Computed values

When Nb2V3W3 (space group Cmmm) is calculated with DFT-PBEsol, the compression modulus is 234 GPa.
When LaY5N6 (space group C2/m) is calculated with PET-MAD-S 1.6 (machine-learned potential), the compression modulus is 143 GPa.
When La2Rh2In (space group Cmce) is calculated with SevenNet-l3i5 (machine-learned potential) (remark: doubtful: it relaxed to a cell whose proportions differ from the given one's by over 8%), the compression modulus is 74 GPa.
When CdSnO3 (space group R3c) is calculated with MACE-MPA-0 (machine-learned potential), the compression modulus is 147 GPa. Experiment gives CdSnO3 (phase not stated) a bulk modulus of 185 GPa.
When Po3Se (space group Im-3m) is calculated with WC, the compression modulus is 57 GPa.
We ran DFT-PBEsol on Pt4Ni4Ga (space group I4/mmm) and found that its compression modulus is 242 GPa.
We ran DFT-PBEsol on Co11Pb5 (space group Pm-3m) and found that its compression modulus is 133 GPa.
When FrAsH (space group C2/m) is calculated with PET-MAD-S 1.6 (machine-learned potential) (remark: doubtful: it relaxed to a cell whose proportions differ from the given one's by over 8%), the compression modulus is 11 GPa.
When MAX-phase Hf2AlC is calculated with PET-MAD-S 1.6 (machine-learned potential), the compression modulus is 133 GPa.
When Rb2NaCuF6 (space group Fm-3m) is calculated with SevenNet-l3i5 (machine-learned potential), the compression modulus is 42 GPa.
When KCl (muriate of potash) is calculated with AM05, the compression modulus is 16 GPa. In the lab, it shows a bulk modulus of 18.4 GPa.
When Ta2PdAl3 (space group P63/mmc) is calculated with PET-OMAD-S (machine-learned potential), the compression modulus is 166 GPa.
When Cs2CuAgCrTe4 (space group Cm) is calculated with SevenNet-0 (machine-learned potential), the compression modulus is 22 GPa.
We ran rVV10 on MoCl4 (molybdenum(IV) chloride) (space group C2/m) and found that its compression modulus is 24 GPa.
When Na2AgI3 (space group C2/m) is calculated with DFT-r2SCAN, the compression modulus is 22 GPa.
When Ba2Mg6Ge3 (space group P-62m) is calculated with SevenNet-l3i5 (machine-learned potential), the compression modulus is 36 GPa.
When TiCoRhAl (space group I-4m2) is calculated with MACE-MPA-0 (machine-learned potential), the compression modulus is 193 GPa.
When Sn2GeSi2 (space group C2/m) is calculated with DFT-r2SCAN, the compression modulus is 64 GPa.
We ran DFT-PBEsol on Zr8N3O2 (space group C2/m) and found that its compression modulus is 191 GPa.
When Co2ZrGe2 (space group Fmmm) is calculated with PET-OMat-S (machine-learned potential), the compression modulus is 157 GPa.
When Cs2SnPbSe6 (space group P1) is calculated with PET-OMAD-S (machine-learned potential), the compression modulus is 14 GPa.
We ran PET-OMAD-S+D3(BJ) (machine-learned potential) on Ga4TeSeS2 (space group Cm) and found that its compression modulus is 37 GPa.
When SrAgGe3 (space group I4mm) is calculated with PET-OMat-S (machine-learned potential), the compression modulus is 58 GPa.
When Cd2HgS2Se (space group Cmc21) is calculated with DFT-PBEsol, the compression modulus is 58 GPa.